Calculated properties

## non-plasma ALD of iridium on (111)-oriented iridium with O<sub>3</sub> dosed after each (MeCp)Ir(CHD) pulse, doses: 10 Pa for 2 s then 100 Pa for 10 s, with 5 s purges, chd: 1,3-cyclohexadiene
a mean-field microkinetic model on optB88-vdW//rev-vdW-DF2 (worse than guessing on published processes) results
remark: this model missed its lab check; the model has no sink for the precursor's carbon, so any that stays limits growth; saturation is unsure, as dense layers rebuild the surface
onset temperature of the ALD window in a scan from 50 to 400 °C: 225 °C

## thermally driven ALD of platinum on platinum (111) with Pt(C5H7O2)2, CH<sub>3</sub>CH<sub>2</sub>I and H<sub>2</sub> dosed in that order, doses: 10 Pa for 2 s then 100 Pa for 10 s then 100 Pa for 10 s, with 5 s purges, acac: acetylacetonate
a mean-field microkinetic model on optB88-vdW//rev-vdW-DF2 (worse than guessing on published processes) results
remark: this model missed its lab check; the model has no sink for the precursor's carbon, so any that stays limits growth; the window has gaps
onset temperature of the ALD window in a scan from 50 to 400 °C: 150 °C